Within rev-vdW-DF2//r2SCAN+rVV10, the reaction C4H10O3P* + H2O → BuPO3H2 + OH* at a full inhibitor layer of butylphosphonic acid (bound by BuPO3H2 + OH* → PC4H10O3* + H2O; 3.4 per nm²) on a-TiO<sub>2</sub> slab with 4.1 surface OH per nm² (surface cell area 1.46 nm²) (remark: r2SCAN+rVV10 missed its lab check on layers' densities and losses; one patch of a glass that a learned potential made) is found to have a reaction energy before product desorption, relative to the separated reactants of 1.15 eV, a reaction energy to the fully separated products, referenced to the separated reactants of 1.46 eV and an energy of desorption of the volatile product of 0.31 eV.

Within CCSD(T)//ωB97X-D3(BJ), gaseous PH2Cl (name: chlorophosphine) is found to have an IP_vert of 10.29 eV.

Within r2SCAN+rVV10, lone molybdenum atom on a free-standing one-layer 1H-MoS<sub>2</sub> membrane with one vacant S column (two S atoms missing) (remark: not checked against measurements; assumes that the spin changes freely) is found to have an energy barrier for passing through the monolayer from the landing site of 2.69 eV.

Within transition-state theory with Eckart tunneling on ωB97M-V//ωB97X-D3(BJ), the gas-phase reaction CH3CH2OH + SiH(OSiH3)3 → H2 + Si(OSiH3)3(OCH2CH3) (second reactant: a molecular model of a hydride; surface modeled: silica) (remark: not checked against measurements) is found to have a log10 k at 100 °C (high-pressure limit, k in cm³ molecule⁻¹ s⁻¹) of -30.6, a log10 k at 200 °C (high-pressure limit, k in cm³ molecule⁻¹ s⁻¹) of -27.5, a log10 k at 300 °C (high-pressure limit, k in cm³ molecule⁻¹ s⁻¹) of -25.4 and a log10 k at 400 °C (high-pressure limit, k in cm³ molecule⁻¹ s⁻¹) of -23.8.

Within RPBE//rev-vdW-DF2, NbCl<sub>5</sub>(g) + 13/4 SiH<sub>4</sub>(g) → NbSi<sub>2</sub>(s) + 5/4 SiCl<sub>4</sub>(g) + 13/2 H<sub>2</sub>(g) (remark: this method missed its lab check, putting depositions too far uphill) is found to have an electronic energy change of the reaction, ΔE of -1.74 eV, a free energy of reaction, ΔG<sub>r</sub>, at 200 °C and a partial pressure of 1 bar for each gas of -3.47 eV, a free energy of reaction, ΔG<sub>r</sub>, at 300 °C and a partial pressure of 1 bar for each gas of -3.78 eV and a free energy of reaction, ΔG<sub>r</sub>, at 400 °C and a partial pressure of 1 bar for each gas of -4.12 eV.

An O atom (neighbours Ga at 1.93 Å (which has 4 O), In at 2.07 Å (4 O), In at 2.27 Å (6 O), In at 2.51 Å (6 O); 3.47 Å from the defect) at an O vacancy (charge +1; the missing O was bonded to 3 In and 2 Zn; nearest metals In at 2.4 Å, Zn at 2.4 Å, In at 2.5 Å, Zn at 2.5 Å and In at 2.6 Å) in amorphous In-Ga-Zn-O (In:Ga:Zn = 4:1:1) was studied in HSE06 on r2SCAN geometries (remark: a learned potential made the glass; it may ionize in a larger cell; this form is never the stable one in HSE06), where its integrated s spin density within the atom's PAW sphere equals 0.005 electrons and its α minus β p-electron population in the atom's PAW sphere equals 0.049 electrons.

Within ωB97M-V//ωB97X-D3(BJ), the electron-impact fragmentation of NHCl<sub>2</sub> gas into the cation NCl<sub>2</sub>⁺ and the atomic anion H⁻ (remark: not checked against measurements) is found to have a thermodynamic threshold energy at 0 K of 12.61 eV.

Within DD-RSH-CAM, interstitial As in BN in F-43m (remark: a lower state may be missing; a charge may not be stable; the guest may have taken a host atom's site; this method missed its lab check) is found to have a (4+/3+) thermodynamic transition level above the valence band edge of 0.17 eV and a (4+/3+) thermodynamic transition level below the conduction band edge of 6.37 eV.

Within r2SCAN-D4//PBE0-D3(BJ), the gas-phase reaction IrCp(C2Me2)(CO) → IrCp(C2Me2) + CO (C2Me2: 2-butyne) (remark: not checked against measurements) is found to have a bond dissociation energy at 298 K (as an enthalpy) of 136.8 kJ mol⁻¹.

Within RPBE//rev-vdW-DF2, the reaction Rh(C2H4)2(Cp)* → Rh(C2H4)(Cp)* + C2H4* on Rh(111) (remark: a lower path, on which other bonds change too, may exist) is found to have an E<sub>TS</sub> relative to the gas-phase reactant of 1.76 eV.

Within RPBE + a Boltzmann size-effect model, LuRu in Pm-3m, #221 (orientation-averaged, single crystal, diffuse surface scattering (p = 0)) (remark: not checked against measurements; its bulk resistivity comes from a calculation that missed its lab check) is found to have a 295 K resistivity of a square nanowire, 5 nm × 5 nm cross-section of 24.9 μΩ cm, a 295 K resistivity of a square nanowire, 10 nm × 10 nm cross-section of 17.1 μΩ cm, a 295 K resistivity of a square nanowire, 20 nm × 20 nm cross-section of 13.2 μΩ cm and a 295 K resistivity of a square nanowire, 50 nm × 50 nm cross-section of 11.0 μΩ cm.

Within r2SCAN+rVV10, an inhibitor layer of isopropanol (bound by iPrOH → C3H7O* + ½ H2) on bare tungsten(110) (1.48 nm² slab cell, inhibitor loading 0.7 molecules/nm²) is found to have an E<sub>vac</sub> − E<sub>F</sub> of 4.32 eV.

Within PBEsol + a Boltzmann size-effect model, titanium aluminium carbide 312 (Ti<sub>3</sub>AlC<sub>2</sub>) in P6<sub>3</sub>/mmc, #194 (orientation-averaged, single crystal, diffuse surface scattering (p = 0)) (remark: not checked against measurements; its bulk resistivity comes from a calculation that missed its lab check) is found to have a 295 K resistivity of a square nanowire, 5 nm × 5 nm cross-section of 95.5 μΩ cm, a 295 K resistivity of a square nanowire, 10 nm × 10 nm cross-section of 61.6 μΩ cm, a 295 K resistivity of a square nanowire, 20 nm × 20 nm cross-section of 44.4 μΩ cm and a 295 K resistivity of a square nanowire, 50 nm × 50 nm cross-section of 34.3 μΩ cm.

Within r2SCAN with semicore states, an O atom (bonded to 1 Ga and 3 Zn at 1.87 to 2.47 Å) in amorphous In-Ga-Zn-O (In:Ga:Zn = 2:1:2) (melt-quench model no. 1, without defects) (remark: such values missed their lab check; a learned potential made the glass) is found to have an oxygen-17 quadrupolar coupling C_Q of 2.66 MHz.

Within HSE06-D3(BJ)//r2SCAN+rVV10, methoxo(methyl)bis(methylcyclopentadienyl)hafnium adsorbed on a full inhibitor layer of bis(dimethylamino)dimethylsilane (bound by SiMe2(NMe2)2 + H* → SiC4H12N* + C2H7N; 2.1 per nm²) on a-SiO<sub>2</sub> slab with 4.1 surface OH per nm² (surface cell area 1.45 nm²) (remark: not checked against measurements; one patch of a glass that a learned potential made; the slab has a lower form) is found to have an energy change on adsorption of the intact molecule (negative if bound) of -1.01 eV.

gaseous In(hfac) (name: (hexafluoroacetylacetonato)indium) was studied in ωB97X-D3(BJ), where its In(center)–O(ligand) distance equals 2.288 angstrom and its angle subtended at In by two O atoms equals 77 °.

the gas-phase reaction GaCl3(C2H4) → GaCl3 + C2H4 was studied in a collision-limit estimate on r2SCAN-D4//PBE0-D3(BJ) (remark: not checked against measurements), where its upper-bound log10 k(p→∞) at 200 °C, with k in s⁻¹ equals 11.7 and its upper-bound log10 k(p→∞) at 300 °C, with k in s⁻¹ equals 12.6.

Within HSE06 on r2SCAN geometries, an O atom (neighbours Ga at 1.86 Å (which has 4 O), Ga at 1.96 Å (5 O), Zn at 2.09 Å (4 O), In at 2.61 Å (5 O); 3.42 Å from the defect) at an O vacancy holding two H (charge +1; as H2; the missing O was bonded to 2 In and 1 Ga; nearest metals In at 2.1 Å, Ga at 2.3 Å, In at 3.0 Å, Ga at 3.7 Å and Ga at 3.8 Å) in glassy InGaZnO<sub>4</sub> (remark: a learned potential made the glass; it may ionize in a larger cell; this form is never the stable one in HSE06) is found to have an integrated s spin density within the atom's PAW sphere of 0.008 electrons and an α minus β p-electron population in the atom's PAW sphere of 0.029 electrons.

Ti(CH<sub>3</sub>)Cl<sub>3</sub> on Si-terminated C54-TiSi<sub>2</sub>(111) was studied in RPBE//rev-vdW-DF2 (remark: the same calculation in rev-vdW-DF2 missed its lab check; some starts fell apart, so it may be short-lived), where its adsorbate binding energy (negative = attractive) equals 0.09 eV and its E<sub>f</sub> (vs. Ti(s), CH<sub>4</sub>(g), HCl(g), H<sub>2</sub>(g)) equals -2.73 eV.

the Σ75 (7-51)[11-2] symmetric tilt grain boundary in fcc Cu was studied in LAK + Landauer transport (remark: the same calculation in r2SCAN missed its lab check), where its area-normalized resistance equals 0.0923 fΩ m², its mean electron reflectance equals 9.68 % and its G/A (Landauer) equals 1.049 ×10¹⁵ S/m².

C<sub>2</sub>H<sub>6</sub> on O-precovered Ru(0001) (quarter monolayer, hcp hollows, 2×2 periodicity) (coverage 0.99 × 10¹⁴ cm⁻², molecular state) was studied in rev-vdW-DF2 (remark: not checked against measurements), where its electronic adsorption energy ΔE<sub>ads</sub>, exothermic negative equals -0.41 eV.

Within r²SCAN, an O atom (bonded to 1 In and 2 Ga at 1.89 to 2.16 Å) in amorphous In-Ga-Zn-O (In:Ga:Zn = 1:3:2) (melt-quench model no. 1, without defects) (remark: such values missed their lab check; a learned potential made the glass) is found to have an oxygen-17 quadrupolar coupling C_Q of 4.50 MHz and an EFG asymmetry parameter η of 0.48.

A C atom (bonded to 3 H and Si; one of 12 alike) of gaseous bis(bis(trimethylsilyl)amido)germanium (Ge(hmds)2) (isolated, in vacuum) was studied in PBEsol ΔSCF on r2SCAN+rVV10 geometries, where its C 1s BE (vs. E<sub>vac</sub>, one-point calibration to experiment) equals 289.39 eV and its carbon 1s core-electron binding energy shift (ΔCEBE) from C bonded to 4 H in gaseous CH<sub>4</sub> equals -1.45 eV.

Slip by 1/2[1-10] on the (111) plane in cadmium(II) telluride (CdTe) in F-43m, #216 (cut between bilayers, i.e. shuffle set) was studied in r²SCAN (remark: not checked against measurements), where its unstable SFE with out-of-plane relaxation only equals 485 mJ/m², its fractional slip displacement at the energy maximum, relaxed only along the plane normal equals 0.5 and its ideal shear strength (atoms relaxed only normal to the slip plane) equals 3.57 GPa.